Simulation summary

Task: estimate the HSE06-D3(BJ)//r2SCAN+rVV10 result for the reaction GaCl3(g) + NH2* → NH(GaCl2)* + HCl(g) (exchange with a surface group; the two bonds swap partners) at a surface In atom on H-terminated InN(0001) apart from the reaction site (H on 3 of every 4 surface atoms, including a neighbouring In, 1.30 nm² slab cell) (remark: not checked against measurements; the surface rearranged as it relaxed).
Answer: energy of adsorption before reaction, with negative values for bound states -2.51 eV

Q: What does HSE06 on r2SCAN geometries give for a Ga atom (neighbours O at 1.86, 1.89 and 1.92 Å; H at 1.56 Å; nearest metal In at 3.12 Å; 1.56 Å from the defect) at an O vacancy holding one H (charge +1; as H on metal; the missing O was bonded to 1 In and 2 Ga; nearest metals Ga at 1.8 Å, In at 2.3 Å, Ga at 3.0 Å, Ga at 3.6 Å and Ga at 3.7 Å) in non-crystalline In-Ga oxide of metal composition In:Ga = 1:5 (remark: such values missed their lab check; a learned potential made the glass; includes a lasting rearrangement of the glass)?
A: The NQCC C_Q for Ga-71 is -26.1 MHz and the EFG asymmetry parameter η is 0.78.

Q: What does r2SCAN molecular dynamics give for the recoil ejection of ZnF from the surface of (10-10) surface of wurtzite ZnO, originally clean, then F-substituted (O replaced by 2 F, 4.5 per nm²) (7.219 eV recoil along the outward surface normal applied to ZnF as a unit, bridging ligands included, 1 Zn-O, 4 Zn-F and 1 F-Zn surface bonds, Zn 0.88 Å beneath the topmost atom, 1.34 nm² supercell, T = 0 K, single MD trajectory, fragment taken as the kicked atoms with any ligands carried along, less any that detached) (remark: may be off, as the trajectory didn't conserve energy well)?
A: The force pulling the departing fragment back at t = 14.16 fs is 2.06 eV/Å, the force pulling the departing fragment back at t = 27.95 fs is 1.77 eV/Å, the force pulling the departing fragment back at t = 42.36 fs is 2.16 eV/Å, the force pulling the departing fragment back at t = 58.47 fs is 2.69 eV/Å, the force pulling the departing fragment back at t = 79.42 fs is 1.25 eV/Å and the force pulling the departing fragment back at t = 100.42 fs is 1.34 eV/Å.

Task: estimate the hybrid DFT (HSE06) result for Pt on Ge's site in α-GeSe (Pnma) (with the pure elements as reservoirs) (remark: a hybrid suits this metal reservoir poorly; not checked against measurements).
Answer: defect formation energy at mid-gap 0.45 eV, defect charge state q (EF at midgap) 0.00 e, defect formation energy at the valence band maximum (q = 0) 0.45 eV and defect formation energy at the valence band maximum (q = -2) 2.19 eV

Q: What does LAK on r2SCAN geometries give for an O atom (bonded to 2 In and 1 Ga; 2.90 Å from the defect) at an O vacancy (charge 0; the missing O was bonded to 2 In and 1 Ga; nearest metals Ga at 1.5 Å, In at 1.6 Å, In at 2.3 Å, In at 3.2 Å and In at 3.5 Å) in amorphous phase of In-Ga-Zn-O with 10:1:1 cation stoichiometry (remark: such values missed their lab check; a learned potential made the glass)?
A: The ¹⁷O quadrupolar coupling constant C_Q is 4.57 MHz.

Task: estimate the r2SCAN+rVV10 on rescaled r2SCAN geometries result for He trapped at a vacancy of Rh in RhAl (Pm-3m) (remark: not checked against measurements).
Answer: log₁₀(N_vac/N_host) for a trapped He fraction of 0.5 at T = 100 °C -54.1, log₁₀(N_vac/N_host) for a trapped He fraction of 0.5 at T = 400 °C -29.6 and log₁₀(N_vac/N_host) for a trapped He fraction of 0.5 at T = 800 °C -18.3

Task: estimate the HISS result for a Zr_Ga-V_Ga pair in β-Ga₂O₃ (No. 12) (4-fold O-coordinated Ga site (mean distance 1.84 Å) and 4-fold O-coordinated Ga site (mean distance 1.84 Å), total magnetic moment 2 μB for q = +2 and 1 μB for q = +1) (remark: the same atoms are lower as another defect; one charge is never the lowest (negative U); the pair isn't bound at some charges; such values missed their lab check).
Answer: vertical emission energy for recombination of a conduction band electron with the defect in charge state +2 0.86 eV and vertical excitation energy from the defect level to the CBM, initial charge state +1 5.32 eV

Task: estimate the PBE0-D3(BJ)/SMD//B3LYP-D4 result for Ge–Si bond cleavage in Ge(SiH₃)₃-SiH₃ (a cluster model of SiGe) by NH₂O⁻ in aqueous solution (3 extra explicit H2O, [etchant] = 1 M, direct route, no adduct) (remark: this method missed its lab check; the change with temperature is unreliable; rough, as its top isn't a saddle; ωB97M-V's barriers for Ge and SiGe are far above those from measured etch rates).
Answer: log10 of the per-bond transition state theory rate in s⁻¹ at 80 °C in 1 M etchant -10.9

Q: What does LC-ωPBE-D3(BJ)/SMD//B3LYP-D4 with no outer waters give for the reaction [Hf(OH)₂(H₂O)₆]²⁺ + C₃H₆O₃ ⇌ [Hf(C₃H₄O₃)(H₂O)₆]²⁺ + 2 H₂O in aqueous solution (ligand, in any protonation state: L-lactate) (remark: not checked against measurements, and ωB97M-V/SMD's mean absolute error on binding constants is 9.3 log units)?
A: The base-10 logarithm of the equilibrium constant at 25 °C is 7.3.

Q: What does ωB97M-V with measured sublimation enthalpies and rev-vdW-DF2's formation energy of the solid give for the reaction Ni(iPr-dad)2(g) + Al(CH3CH(CH2)CH3)3(g) → NiAl(s) + 2 iPr-dad(g) + 3 CH3C(CH2)CH3(g) + 3/2 H2(g) (iPr-dad: 1,4-diisopropyl-1,4-diazabutadiene) (remark: this method missed its lab check)?
A: The enthalpy of reaction at 298 K is 0.91 eV.

Task: estimate the harmonic transition-state theory on RPBE//rev-vdW-DF2 result for the reaction Al(iPr-amd)(CH3)2* → Al(CH3)2* + iPr-amd* on Al/Cu-terminated θ-CuAl2(101) (iPr-amd: N,N'-diisopropylacetamidinate) (remark: the reactant is unbound in this method, so this means little).
Answer: lg(k_fwd/s⁻¹) at 200 °C 10.9, lg(k_fwd/s⁻¹) at 300 °C 11.2 and lg(k_fwd/s⁻¹) at 400 °C 11.5

Q: What does r2SCAN on HSE06 geometries give for a Sr_Hf-V_O pair in m-HfO₂ (charge -1, spin 1/2, on the O site with 3 Hf at a mean 2.08 Å, about C1 symmetry, nucleus: Sr with 6 O at 2.27 to 2.54 Å, part of the defect, 3.74 Å from the atom with the most spin) (remark: the isotropic part lacks core polarization)?
A: The ⁸⁷Sr Fermi contact constant a is -82.3 MHz and the dipolar hyperfine coupling constant T of ⁸⁷Sr (A∥ = a_iso + 2T) is -7.14 MHz.

Task: estimate the DFT (r2SCAN) result for a freestanding nanowire (growth direction [100], diameter 0.63 nm) of Ta₂Si (No. 140) (12 atoms per unit cell, composition Ta₈Si₄) (remark: magnetic here, unlike the bulk, perhaps spuriously).
Answer: N(EF) 0.350 states/(eV atom)

Task: estimate the r2SCAN+rVV10 result for a top Hf atom (originally bonded to 6 F; already out on the surface, 6.3 Å from its lattice site) carrying 3 CH3COO (the surface has 3 F fewer) on surface-fluorinated monoclinic HfO₂(-111) (F coverage: 18.3 atoms/nm²) (reconstructed surface, 1.31 nm² cell) (remark: includes a rearrangement of the surface; the surface has many rebuilt forms, and lower ones may exist; the surface is metastable, as it has a lower form).
Answer: q_Bader(Hf) 2.85 e, combined Bader charge of the ligands -1.91 e, outward shift of the Hf atom -0.04 Å, shortest surface bond of the Hf atom 2.05 Å and number of unbroken bonds between the Hf atom and the surface 2

Q: What does DFT (r2SCAN) give for an extra Pt atom in amorphous Ni50Ta50 (relaxed from the largest voids, mean over sites) (remark: this method missed its lab check; a learned potential made the glass; single hops understate the barrier to diffusion)?
A: The lowest hopping barrier (single jump) is 1.75 eV.

Q: What does DFT (r2SCAN) give for substitutional C at a Si site of the coincidence interface joining Si-terminated NiSi₂(111) to N-terminated TiN(111) (solute on an Si site 1.9 Å from the interface, one per 0.88 nm², 7:12 cell match, 10.9° rotation, TiN strain -2.8% and -2.8%) (remark: not checked against measurements; an idealized interface, with no sites tried inside the TiN)?
A: The segregation energy from its most stable form, off the lattice sites beside an empty Si site, in bulk NiSi2 (negative if bound) is -1.37 eV.